Computed values

Cl interstitial near the amorphous Al2O3/amorphous InGaZnO4 interface, within the a-InGaZnO4 film, 0.9 Å away from interface no. 1, (1 Ga, 1 Zn)-coordinated at net charge +1, (1 Ga, 1 Zn)-coordinated at net charge -1 by hybrid DFT (HSE06) (remark: one site in one model; the defect moves or rebonds away from this site; this method missed its lab check) → isotropic HFCC (17O) of the atom with the largest spin population, charge state 0 -58.8 MHz
interstitial-type O defect near the interface of a monoclinic HfO2(001) layer on non-crystalline SiO2, on the a-SiO2 side, 5.5 Å from interface 1, bonds: 1 O at charge +2, 2 Si at charge -2 by hybrid DFT (HSE06) (remark: one site in one model; its depth differs with its charge; this method missed its lab check) → isotropic HFCC (17O) of the atom with the largest spin population, charge state -1 -46.4 MHz